Compound, Symmetry, Method, Remark, Result
tetragonal NiCs₂O₂, #139, r2SCAN+rVV10, or more, electron mass in the heaviest direction 50 mₑ; hole mass in the heaviest direction 50 mₑ
trigonal Cd₄Mn₂Ba₃Sb₆, #164, r2SCAN+rVV10, or more, electron mass in the heaviest direction 50 mₑ
Na2MnI2Br2, Cmmm, r2SCAN+U, or more, electron mass in the heaviest direction 50 mₑ; hole mass in the heaviest direction 50 mₑ
orthorhombic Nb₃InPb₂O₁₀, #26, r2SCAN, or more, electron mass in the heaviest direction 50 mₑ; hole mass in the heaviest direction 50 mₑ